Computed values

H-terminated Si(100)-(2×1) (one H per dimer atom) vs. a-SiO₂ (4.1 OH/nm²), initial uptake of HfCl4 after the inhibitor butylphosphonic acid (100 Pa; a full layer wherever it stays), P_prec = 10 Pa | transition-state theory on r2SCAN+rVV10 (no better than guessing on published processes) (remark: this method missed its lab check on sticking probabilities; first steps on ideal surfaces, not a film's selectivity; one patch of a glass that a learned potential made; the limits are for a further step that takes 1 s or no time; the slab has a lower form; this approach missed its lab check on selectivity; uptake on SiO2 may be too high) | lower bound for the base-10 logarithm of the ratio of uptake rates on H-passivated Si versus SiO₂ at 150 °C -20.1 | lower bound for the base-10 logarithm of the ratio of uptake rates on H-passivated Si versus SiO₂ at 250 °C -17.1 | lower bound for the base-10 logarithm of the ratio of uptake rates on H-passivated Si versus SiO₂ at 350 °C -15.0 | upper limit at 150 °C of log10(uptake rate on H-terminated Si / uptake rate on SiO₂) -13.7 | upper limit at 250 °C of log10(uptake rate on H-terminated Si / uptake rate on SiO₂) -11.9 | upper limit at 350 °C of log10(uptake rate on H-terminated Si / uptake rate on SiO₂) -10.7